Calculated properties

amorphous Si3N4 film surface with NH2 and NH site densities of 4.3 and 4.3 nm⁻², respectively, Mo(CO)6 adsorbed, supercell area of 1.16 nm²
functional: rev-vdW-DF2//r2SCAN+rVV10
remark: not checked against measurements; one patch of a glass that a learned potential made; the slab has a lower form
molecular adsorption energy, E(surface + molecule) − E(surface) − E(molecule): -0.41 eV

Ru(0001), with a quarter layer of O in hcp hollows (2×2), MoO2Cl2 adsorbed, 1.01 nm² cell
functional: rev-vdW-DF2//r2SCAN+rVV10
remark: not checked against measurements
molecular adsorption energy, E(surface + molecule) − E(surface) − E(molecule): -1.97 eV

TiN(111), with a full layer of O in the places of the next N, and H on one O in three, HfCl4 adsorbed on a full inhibitor layer of trimethoxy(propyl)silane (bound by Si(nPr)(OMe)3 + H* → SiC5H13O2* + CH4O; 1.8 per nm²), less one molecule per cell,, 1.62 nm² cell
functional: optB88-vdW//r2SCAN+rVV10
remark: not checked against measurements
molecular adsorption energy, E(surface + molecule) − E(surface) − E(molecule): -1.59 eV

amorphous SiO2 surface with an OH density of 4.1 nm⁻², tris(dimethylamino)(methyl)silane adsorbed, supercell area of 1.45 nm²
functional: rev-vdW-DF2//r2SCAN+rVV10
remark: not checked against measurements; one patch of a glass that a learned potential made; the slab has a lower form
molecular adsorption energy, E(surface + molecule) − E(surface) − E(molecule): -1.18 eV

bare C54-TiSi2(001), HfCl4 adsorbed on a full inhibitor layer of pyridine (bound by pyridine → C5H4N* + H*; 3.8 per nm²), 1.57 nm² cell
functional: optB88-vdW//r2SCAN+rVV10
remark: not checked against measurements; the slab has a lower form
molecular adsorption energy, E(surface + molecule) − E(surface) − E(molecule): -0.74 eV

bare Cu(111), bis(ethylcyclopentadienyl)ruthenium adsorbed on a full inhibitor layer of HCOOH (bound by HCOOH → CHO2* + ½ H2; 6.7 per nm²), less one molecule per cell,, 1.48 nm² cell
functional: rev-vdW-DF2//r2SCAN+rVV10
remark: not checked against measurements
molecular adsorption energy, E(surface + molecule) − E(surface) − E(molecule): -0.84 eV

bare CoSi2(111), ending in a Si-Co-Si trilayer, tetrakis(dimethylamido)hafnium adsorbed, 1.10 nm² cell
functional: RPBE//r2SCAN+rVV10
remark: not checked against measurements
molecular adsorption energy, E(surface + molecule) − E(surface) − E(molecule): -0.08 eV

clean Mo(110) surface, (dimethylamino)trimethylsilane adsorbed, supercell area of 1.12 nm²
functional: r2SCAN+rVV10
molecular adsorption energy, E(surface + molecule) − E(surface) − E(molecule): -1.33 eV

amorphous InGaZnO4 with 6.9 OH per nm², tricarbonyl(trimethylenemethane)ruthenium adsorbed, 1.16 nm² cell
functional: optB88-vdW//r2SCAN+rVV10
remark: not checked against measurements; one patch of a glass that a learned potential made; the slab has a lower form
molecular adsorption energy, E(surface + molecule) − E(surface) − E(molecule): -0.95 eV

Si(110), with one H on each top Si atom, MoO2Cl2 adsorbed, 1.25 nm² cell
functional: HSE06-D3(BJ)//r2SCAN+rVV10
remark: not checked against measurements
molecular adsorption energy, E(surface + molecule) − E(surface) − E(molecule): -0.51 eV

amorphous HfO2 surface with an OH density of 6.7 nm⁻², bis(ethylcyclopentadienyl)ruthenium adsorbed on a full inhibitor layer of butylphosphonic acid (bound by BuPO3H2 + OH* → PC4H10O3* + H2O; 3.3 per nm²), less one molecule per cell,, supercell area of 1.19 nm²
functional: ωB97M-V//r2SCAN+rVV10
remark: not checked against measurements; one patch of a glass that a learned potential made
molecular adsorption energy, E(surface + molecule) − E(surface) − E(molecule): -1.40 eV

amorphous Ta2O5 surface with an OH density of 4.7 nm⁻², trichloro(cyclopentadienyl)hafnium adsorbed, supercell area of 1.27 nm²
functional: ωB97M-V//r2SCAN+rVV10
remark: not checked against measurements; includes a surface proton's move; one patch of a glass that a learned potential made; the slab has a lower form
molecular adsorption energy, E(surface + molecule) − E(surface) − E(molecule): -2.07 eV

clean W(110) surface, MoCl5 adsorbed on a full inhibitor layer of methanesulfonic acid (bound by MeSO3H → CH3SO3* + ½ H2; 6.1 per nm²), less one molecule per cell,, supercell area of 1.48 nm²
functional: r2SCAN+rVV10
remark: not checked against measurements
molecular adsorption energy, E(surface + molecule) − E(surface) − E(molecule): -2.37 eV

amorphous Al2O3 with 7.2 OH per nm², trimethylindium adsorbed, 1.11 nm² cell
functional: optB88-vdW//r2SCAN+rVV10
remark: not checked against measurements; includes a surface proton's move; one patch of a glass that a learned potential made; the slab has a lower form
molecular adsorption energy, E(surface + molecule) − E(surface) − E(molecule): -1.24 eV

hydroxylated monoclinic ZrO2(-111), with 4.5 bridging OH per nm², bis(ethylcyclopentadienyl)ruthenium adsorbed on a full inhibitor layer of bis(dimethylamino)dimethylsilane (bound by SiMe2(NMe2)2 + H* → SiC4H12N* + C2H7N; 2.3 per nm²), less one molecule per cell,, 1.33 nm² cell
functional: rev-vdW-DF2//r2SCAN+rVV10
remark: not checked against measurements
molecular adsorption energy, E(surface + molecule) − E(surface) − E(molecule): -1.00 eV

clean NiAl(110) surface, MoCl5 adsorbed on a full inhibitor layer of aniline (bound by aniline → C6H6N* + ½ H2; 4.3 per nm²), less one molecule per cell,, supercell area of 0.92 nm²
functional: rev-vdW-DF2//r2SCAN+rVV10
remark: not checked against measurements; the inhibitors move aside, over an unknown barrier
molecular adsorption energy, E(surface + molecule) − E(surface) − E(molecule): -2.07 eV